First-principles data

- ZrIn2 in I4_1/amd, partner: Al(111): r2SCAN+rVV10 r2SCAN+rVV10 work of adhesion W_ad with Al(111) 1.80 J m-2, r2SCAN+rVV10 wetting ratio with Al(111) 0.82, r2SCAN+rVV10 interfacial energy with Al(111) 0.47 J m-2